DFT results

* single H atom trapped in an O vacancy in low-density amorphous InGaZnO4 (5.24 g cm⁻³), Fermi level at the CB minimum, reservoirs ½O2 and ½H2: HSE06 (relaxed in HSE06) (remark: a learned potential made the glass; not checked against measurements; some of its traps are shallow in r2SCAN, and may ionise in a larger cell) standard deviation over sites of the formation energy (charge -1) 0.51 eV